First-principles data

Al2O3 on In0.5Ga0.5As(001) (cation-term.), O vacancy (charge +2; 4.5 Å into the amorphous Al2O3 from the interface; nearest its centre are O at 1.6 Å, Al at 2.1 Å and Al at 2.2 Å) in a stack
functional: PBEsol on HSE06 geometries
remark: atoms' shifts narrowly missed their lab check; one small model of the interface; the alloy is an ordered stand-in
initial-state Al 2p binding-energy shift caused by the defect (one atom 2.7 Å from the defect's centre): 0.79 eV
initial-state O 1s binding-energy shift caused by the defect (one atom 2.7 Å from the defect's centre): 1.13 eV
initial-state O 1s binding-energy shift caused by the defect (one atom 2.8 Å from the defect's centre): 0.82 eV
initial-state O 1s binding-energy shift caused by the defect (one atom 2.9 Å from the defect's centre): 1.41 eV
initial-state Al 2p binding-energy shift caused by the defect (one atom 3.0 Å from the defect's centre): 0.93 eV
initial-state Al 2p binding-energy shift caused by the defect (one atom 3.1 Å from the defect's centre): 0.73 eV

amorphous Al2O3 on amorphous InGaZn4O7, O vacancy with added 2 F (charge 0; 0.9 Å into the amorphous Al2O3 from the interface; nearest its centre are F at 0.8 Å, Al at 1.5 Å and F at 1.7 Å) in a stack
functional: PBEsol on HSE06 geometries
remark: atoms' shifts narrowly missed their lab check; one small model of the interface
initial-state Al 2p binding-energy shift caused by the defect (one atom 1.5 Å from the defect's centre): 0.20 eV
initial-state Al 2p binding-energy shift caused by the defect (one atom 2.0 Å from the defect's centre): 0.66 eV
initial-state O 1s binding-energy shift caused by the defect (one atom 2.4 Å from the defect's centre, the lower in value of 2 sorts there): -0.59 eV
initial-state O 1s binding-energy shift caused by the defect (one atom 2.4 Å from the defect's centre, the higher in value of 2 sorts there): -0.25 eV
initial-state O 1s binding-energy shift caused by the defect (one atom 2.5 Å from the defect's centre): 0.03 eV
initial-state Al 2p binding-energy shift caused by the defect (one atom 2.9 Å from the defect's centre): -0.09 eV

a-HfO2-coated a-Al2O3, O vacancy (charge +2; 1.0 Å into the amorphous Al2O3 from the interface; nearest its centre are Al at 1.6 Å, O at 1.6 Å and O at 2.1 Å) in a stack
functional: PBEsol on HSE06 geometries
remark: atoms' shifts narrowly missed their lab check; one small model of the interface; includes a wider rearrangement of the stack
initial-state Al 2p binding-energy shift caused by the defect (one atom 3.4 Å from the defect's centre): 0.17 eV
initial-state O 1s binding-energy shift caused by the defect (one atom 3.5 Å from the defect's centre, the lower in value of 2 sorts there): -0.02 eV
initial-state O 1s binding-energy shift caused by the defect (one atom 3.5 Å from the defect's centre, the higher in value of 2 sorts there): 0.16 eV
initial-state Al 2p binding-energy shift caused by the defect (one atom 3.5 Å from the defect's centre): -0.14 eV
initial-state O 1s binding-energy shift caused by the defect (one atom 3.6 Å from the defect's centre): 0.42 eV

amorphous ZrO2 on amorphous Al2O3, O vacancy (charge 0; 0.3 Å into the amorphous Al2O3 from the interface; nearest its centre are Al at 1.6 Å, Zr at 1.9 Å and Zr at 2.1 Å) in a stack
functional: PBEsol on HSE06 geometries
remark: atoms' shifts narrowly missed their lab check; one small model of the interface
initial-state Al 2p binding-energy shift caused by the defect (one atom 1.6 Å from the defect's centre): 0.08 eV
initial-state Zr 3d binding-energy shift caused by the defect (one atom 1.9 Å from the defect's centre): -0.17 eV
initial-state Zr 3d binding-energy shift caused by the defect (one atom 2.1 Å from the defect's centre): -0.32 eV
initial-state O 1s binding-energy shift caused by the defect (one atom 2.4 Å from the defect's centre, the lower in value of 2 sorts there): 0.05 eV
initial-state O 1s binding-energy shift caused by the defect (one atom 2.4 Å from the defect's centre, the higher in value of 2 sorts there): 0.46 eV
initial-state O 1s binding-energy shift caused by the defect (one atom 2.5 Å from the defect's centre): 0.32 eV

amorphous Al2O3 between TiN(001) electrodes with 5.2 more O per nm², O vacancy (3.9 Å into the amorphous Al2O3 from the electrode's outer plane; nearest its centre are Al at 2.2 Å, Al at 2.2 Å and O at 2.3 Å) in a stack
functional: PBEsol on r2SCAN geometries
remark: atoms' shifts narrowly missed their lab check; one small model of the interface; the stack has a lower, rebuilt form
initial-state Al 2p binding-energy shift caused by the defect (one atom 3.4 Å from the defect's centre): 0.29 eV
initial-state O 1s binding-energy shift caused by the defect (one atom 3.4 Å from the defect's centre): 0.15 eV
initial-state Al 2p binding-energy shift caused by the defect (one atom 3.5 Å from the defect's centre): 0.23 eV
initial-state Al 2p binding-energy shift caused by the defect (one atom 3.6 Å from the defect's centre): 0.49 eV

amorphous Al2O3 on amorphous InGaZnO4, O vacancy with added NH (charge 0; 1.2 Å into the amorphous InGaZnO4 from the interface; nearest its centre are H at 0.5 Å, N at 0.5 Å and Al at 2.0 Å) in a stack
functional: PBEsol on HSE06 geometries
remark: atoms' shifts narrowly missed their lab check; one small model of the interface
initial-state Al 2p binding-energy shift caused by the defect (one atom 2.0 Å from the defect's centre): -0.12 eV
initial-state Ga 2p binding-energy shift caused by the defect (one atom 2.1 Å from the defect's centre): -0.02 eV
initial-state In 3d binding-energy shift caused by the defect (one atom 2.3 Å from the defect's centre): -0.06 eV
initial-state O 1s binding-energy shift caused by the defect (one atom 2.5 Å from the defect's centre): -0.08 eV
initial-state O 1s binding-energy shift caused by the defect (one atom 2.6 Å from the defect's centre): -0.10 eV
initial-state O 1s binding-energy shift caused by the defect (one atom 2.9 Å from the defect's centre, the lower in value of 2 sorts there): -0.12 eV

amorphous Al2O3 between Mo(110) electrodes with 6.2 more O per nm², interstitial O (3.5 Å into the amorphous Al2O3 from the electrode's outer plane; nearest its centre are O at 0.0 Å, Al at 1.7 Å and Al at 1.8 Å) in a stack
functional: PBEsol on r2SCAN geometries
remark: atoms' shifts narrowly missed their lab check; one small model of the interface; the stack has a lower, rebuilt form; includes a wider rearrangement of the stack
initial-state Al 2p binding-energy shift caused by the defect (one atom 1.7 Å from the defect's centre): -0.25 eV
initial-state Al 2p binding-energy shift caused by the defect (one atom 1.8 Å from the defect's centre): -0.35 eV
initial-state Al 2p binding-energy shift caused by the defect (one atom 1.9 Å from the defect's centre): -0.36 eV
initial-state O 1s binding-energy shift caused by the defect (one atom 2.6 Å from the defect's centre, the 3rd highest in value of 3 sorts there): -0.43 eV
initial-state O 1s binding-energy shift caused by the defect (one atom 2.6 Å from the defect's centre, the 2nd highest in value of 3 sorts there): 0.04 eV
initial-state O 1s binding-energy shift caused by the defect (one atom 2.6 Å from the defect's centre, the highest in value of 3 sorts there): 0.35 eV

a-Al2O3-coated a-SiO2, O vacancy (charge +2; 1.2 Å into the amorphous Al2O3 from the interface; nearest its centre are O at 1.7 Å, Al at 1.9 Å and Al at 2.0 Å) in a stack
functional: PBEsol on HSE06 geometries
remark: atoms' shifts narrowly missed their lab check; one small model of the interface; includes a wider rearrangement of the stack
initial-state Al 2p binding-energy shift caused by the defect (one atom 3.2 Å from the defect's centre): 1.30 eV
initial-state Si 2p binding-energy shift caused by the defect (one atom 3.3 Å from the defect's centre): 2.48 eV
initial-state O 1s binding-energy shift caused by the defect (one atom 3.4 Å from the defect's centre): 0.91 eV
initial-state Al 2p binding-energy shift caused by the defect (one atom 3.4 Å from the defect's centre): 0.77 eV
initial-state O 1s binding-energy shift caused by the defect (one atom 3.5 Å from the defect's centre): 1.24 eV

monoclinic HfO2(001) between Ti3AlC(001) electrodes, C vacancy (2.0 Å into the electrode from the electrode's outer plane; nearest its centre are Ti at 1.9 Å, Ti at 1.9 Å and Ti at 2.0 Å) in a stack
functional: PBEsol on r2SCAN geometries
remark: atoms' shifts narrowly missed their lab check; one small model of the interface; the stack's own moments are left out
initial-state Al 2p binding-energy shift caused by the defect (one atom 3.4 Å from the defect's centre, the higher in value of 2 sorts there): 0.03 eV
initial-state Al 2p binding-energy shift caused by the defect (one atom 3.5 Å from the defect's centre): -0.06 eV
initial-state Al 2p binding-energy shift caused by the defect (mean over 4 atoms 3.6 Å from the defect's centre): -0.04 eV
initial-state C 1s binding-energy shift caused by the defect (one atom 3.9 Å from the defect's centre): 0.05 eV
initial-state C 1s binding-energy shift caused by the defect (mean over 2 atoms 4.0 Å from the defect's centre): 0.05 eV